Simulation summary

crystal, symmetry, functional, result
Cl6 Ni1 Rb1 Rh1, "P312, No. 149", r²SCAN+U+rVV10, number of electrons in occupied 4p states per Rb atom 6.0; VBM-referenced center of mass of the occupied Rb 4p partial DOS -9.56 eV; number of electrons in occupied 3d states per Ni atom 8.3; VBM-referenced center of mass of the occupied Ni 3d partial DOS -3.47 eV; number of electrons in occupied 4d states per Rh atom 7.6; VBM-referenced center of mass of the occupied Rh 4d partial DOS -1.98 eV
Co1 Mn3, "P-1, No. 2", r2SCAN meta-GGA, number of electrons in occupied 3d states per Mn atom 5.6; mean energy of the filled manganese 3d states measured from the Fermi level -3.37 eV; number of electrons in occupied 3d states per Co atom 7.8; mean energy of the filled cobalt 3d states measured from the Fermi level -2.36 eV
Rh2 Se3, "R-3c, No. 167", r2SCAN meta-GGA, number of electrons in occupied 4d states per Rh atom 8.0; mean energy of the filled rhodium 4d states measured from the Fermi level -2.96 eV; number of electrons in occupied 4p states per Se atom 4.3; mean energy of the filled selenium 4p states measured from the Fermi level -3.99 eV
Hf6IrTe2, P-62m, r2SCAN meta-GGA, number of electrons in occupied 5d states per Hf atom 3.2; mean energy of the filled hafnium 5d states measured from the Fermi level -2.41 eV; number of electrons in occupied 5d states per Ir atom 7.8; mean energy of the filled iridium 5d states measured from the Fermi level -3.74 eV; number of electrons in occupied 5s states per Te atom 1.5; mean energy of the filled tellurium 5s states measured from the Fermi level -13.62 eV
Na2 Ni1 O6 Pu1, "P21/c, No. 14", r²SCAN+U, number of electrons in occupied 2p states per O atom 4.7; VBM-referenced center of mass of the occupied O 2p partial DOS -2.55 eV
Bi2Pd(SeO3)4, P21/c, r2SCAN meta-GGA, number of electrons in occupied 6s states per Bi atom 1.9; VBM-referenced center of mass of the occupied Bi 6s partial DOS -8.52 eV; number of electrons in occupied 6p states per Bi atom 1.2; VBM-referenced center of mass of the occupied Bi 6p partial DOS -4.47 eV; number of electrons in occupied 4d states per Pd atom 8.6; VBM-referenced center of mass of the occupied Pd 4d partial DOS -1.33 eV
LiPb2SbS4, Imma, r2SCAN meta-GGA, number of electrons in occupied 3p states per S atom 4.7; mean energy of the filled sulfur 3p states measured from the Fermi level -3.06 eV
Cu1 F9 Pd3, "Cc, No. 9", r²SCAN+U, number of electrons in occupied 3d states per Cu atom 9.1; VBM-referenced center of mass of the occupied Cu 3d partial DOS -4.26 eV; number of electrons in occupied 4d states per Pd atom 8.2; VBM-referenced center of mass of the occupied Pd 4d partial DOS -1.96 eV; number of electrons in occupied 2p states per F atom 5.6; VBM-referenced center of mass of the occupied F 2p partial DOS -4.42 eV
In1 Ni3 Pt4, "Pmma, No. 51", r2SCAN meta-GGA, number of electrons in occupied 3d states per Ni atom 8.7; mean energy of the filled nickel 3d states measured from the Fermi level -1.97 eV; number of electrons in occupied 5d states per Pt atom 9.0; mean energy of the filled platinum 5d states measured from the Fermi level -3.44 eV; number of electrons in occupied 5s states per In atom 1.2; mean energy of the filled indium 5s states measured from the Fermi level -7.09 eV
In2 Pd1 Rh2 Sc5, "P4/mbm, No. 127", r2SCAN meta-GGA, number of electrons in occupied 5s states per In atom 1.3; mean energy of the filled indium 5s states measured from the Fermi level -5.69 eV; number of electrons in occupied 5p states per In atom 2.5; mean energy of the filled indium 5p states measured from the Fermi level -2.40 eV
Au11 Ga1 La1, "C2/m, No. 12", r2SCAN meta-GGA, number of electrons in occupied 4s states per Ga atom 1.3; mean energy of the filled gallium 4s states measured from the Fermi level -7.30 eV; number of electrons in occupied 4p states per Ga atom 2.5; mean energy of the filled gallium 4p states measured from the Fermi level -4.26 eV
C1 Sb1 Sc3, "Cmcm, No. 63", r2SCAN meta-GGA, number of electrons in occupied 5p states per Sb atom 3.9; mean energy of the filled antimony 5p states measured from the Fermi level -3.29 eV
Bi2TeO6, P21/c, r2SCAN meta-GGA, number of electrons in occupied 5p states per Te atom 1.2; VBM-referenced center of mass of the occupied Te 5p partial DOS -5.01 eV; number of electrons in occupied 2p states per O atom 5.0; VBM-referenced center of mass of the occupied O 2p partial DOS -2.15 eV
Ce2O2Te, I4/mmm, r2SCAN meta-GGA, number of electrons in occupied 5s states per Te atom 1.7; VBM-referenced center of mass of the occupied Te 5s partial DOS -11.48 eV; number of electrons in occupied 5p states per Te atom 4.7; VBM-referenced center of mass of the occupied Te 5p partial DOS -2.98 eV
Ba2 Bi1 Pt4 Sn3, "P-4m2, No. 115", r2SCAN meta-GGA, number of electrons in occupied 5p states per Ba atom 6.0; mean energy of the filled barium 5p states measured from the Fermi level -13.57 eV; number of electrons in occupied 5d states per Pt atom 9.2; mean energy of the filled platinum 5d states measured from the Fermi level -3.21 eV; number of electrons in occupied 5s states per Sn atom 1.6; mean energy of the filled tin 5s states measured from the Fermi level -7.57 eV
C17H14ClNO5, "P-1, No. 2", r²SCAN+rVV10, number of electrons in occupied 2p states per C atom 2.6; VBM-referenced center of mass of the occupied C 2p partial DOS -4.96 eV; number of electrons in occupied 1s states per H atom 0.7; VBM-referenced center of mass of the occupied H 1s partial DOS -5.71 eV; number of electrons in occupied 2p states per O atom 4.5; VBM-referenced center of mass of the occupied O 2p partial DOS -3.97 eV
Al1 F5 In2, "C2/c, No. 15", r²SCAN+rVV10, number of electrons in occupied 5s states per In atom 1.6; VBM-referenced center of mass of the occupied In 5s partial DOS -2.33 eV; number of electrons in occupied 5p states per In atom 0.7; VBM-referenced center of mass of the occupied In 5p partial DOS -4.04 eV; number of electrons in occupied 3p states per Al atom 0.5; VBM-referenced center of mass of the occupied Al 3p partial DOS -6.79 eV
Ni5PdPt6, Immm, r2SCAN meta-GGA, number of electrons in occupied 3d states per Ni atom 8.7; mean energy of the filled nickel 3d states measured from the Fermi level -2.07 eV; number of electrons in occupied 4d states per Pd atom 9.3; mean energy of the filled palladium 4d states measured from the Fermi level -3.10 eV; number of electrons in occupied 5d states per Pt atom 9.0; mean energy of the filled platinum 5d states measured from the Fermi level -3.61 eV
Ca3 Cl10 Rb4, "I4/mmm, No. 139", r²SCAN+rVV10, number of electrons in occupied 4p states per Rb atom 6.0; VBM-referenced center of mass of the occupied Rb 4p partial DOS -8.69 eV; number of electrons in occupied 3p states per Cl atom 5.8; VBM-referenced center of mass of the occupied Cl 3p partial DOS -1.01 eV
Al1 Ni2 Pd5, "Pbam, No. 55", r2SCAN meta-GGA, number of electrons in occupied 3d states per Ni atom 8.7; mean energy of the filled nickel 3d states measured from the Fermi level -1.98 eV; number of electrons in occupied 4d states per Pd atom 9.4; mean energy of the filled palladium 4d states measured from the Fermi level -3.05 eV; number of electrons in occupied 3p states per Al atom 2.1; mean energy of the filled aluminum 3p states measured from the Fermi level -4.05 eV
Ga2 La7 Ru2, "Imm2, No. 44", r2SCAN meta-GGA, number of electrons in occupied 5d states per La atom 2.1; mean energy of the filled lanthanum 5d states measured from the Fermi level -1.59 eV; number of electrons in occupied 4f states per La atom 0.2; mean energy of the filled lanthanum 4f states measured from the Fermi level -1.34 eV; number of electrons in occupied 4d states per Ru atom 7.4; mean energy of the filled ruthenium 4d states measured from the Fermi level -1.97 eV
RbPbCrCl6, P312, r²SCAN+U+rVV10, number of electrons in occupied 4p states per Rb atom 6.0; VBM-referenced center of mass of the occupied Rb 4p partial DOS -9.03 eV; number of electrons in occupied 6s states per Pb atom 2.0; VBM-referenced center of mass of the occupied Pb 6s partial DOS -5.79 eV; number of electrons in occupied 6p states per Pb atom 1.2; number of electrons in occupied 3d states per Cr atom 4.4
C20H34N4O8, "P-1, No. 2", r²SCAN+rVV10, number of electrons in occupied 2p states per N atom 4.0; VBM-referenced center of mass of the occupied N 2p partial DOS -5.78 eV
Ge2 O7 Y2, "P-1, No. 2", r2SCAN meta-GGA, number of electrons in occupied 2p states per O atom 5.0; VBM-referenced center of mass of the occupied O 2p partial DOS -2.25 eV